Computed values

crystal & space group & functional & E_f [eV atom⁻¹] \\
\hline
ZrPd2Cu & I4/mmm & HSE06 & -0.74 \\